First-principles data

optB86b-vdW predicts that AuSbAs [P3m1] (remark: doubtful) has a mean Fermi velocity of 9.271 10⁵ m/s.
SevenNet-l3i5 (machine-learned potential) gives Cs$_5$AuO$_2$Se [P4/mmm] a formation energy of -1.03 eV/atom.